Simulation summary

We ran LDA+SOC on tetragonal CaYPt2 [P4/mmm, #123] and found that its density of electronic states g(E) within roughly 0.2 eV on either side of the Fermi level is 0.453 states/eV per atom and its mean Fermi speed is 6.366 10⁵ m/s.